First-principles data

Formula, Space group, Case, Method, Remark, Result
Ag3Al, P-6m2, "(11-20) surface, 4.3 Å film", DFT-r2SCAN, doubtful, average DOS within approximately ±0.2 eV of the Fermi level 0.512 states/eV per atom
cubic ZrAu₂Al, #225, -, DFT-PBEsol, -, ΔHf -0.59 eV atom⁻¹
tetragonal Y₂Ni₄CuP₃, #115, "neutral missing Y atom (VY), 40-atom supercell, referenced to the pure elements", MACE-MPA-0 (machine-learned potential), -, energy of formation 4.20 eV
Hg2SiGeO6, R-3, -, DFT (LDA), doubtful: it includes the strain energy of another functional's geometry, energy relative to the composition-weighted average of HgGeO₃ and HgSiO₃ in their R3̄c forms -1.079 meV per atom
TiTa5W6, Immm, -, vdW-DF3-opt2, doubtful: it includes the strain energy of another functional's geometry, ΔHf -0.08 eV atom⁻¹
monoclinic PdAu₂Sn₆(100) slab, #12, 15.1 Å thick film, DFT-HSE06, doubtful: it includes the strain energy of another functional's geometry, surface energy γ 0.66 J/m²
cubic NaLi₂Sb(110) slab, #225, 21.5 Å thick film, DFT-PBEsol, -, ionization potential 3.73 eV
hexagonal NbAuAl, #187, "Ga substituting for Al (GaAl), 1 of 12 replaced", DFT-r2SCAN, -, ΔE_sub 0.20 eV
Na2ZnPH, P21/m, "(100) surface, 6.0 Å film", DFT (LDA), -, ionization potential 2.16 eV
monoclinic Y₅CS₅, #12, -, DFT-PBEsol, -, frequency of the lowest Γ-point optical mode (negative values denote imaginary frequencies) 100.2 1/cm
tetragonal Zr₂NbAu, #123, -, DFT-PBEsol, -, ΔHf -0.31 eV atom⁻¹
trigonal Pd₂AuSe₃, #164, "Sb substituting for Au (SbAu), 1 of 6 replaced", DFT-HSE06, -, average DOS within approximately ±0.4 eV of the Fermi level 0.162 states/eV per atom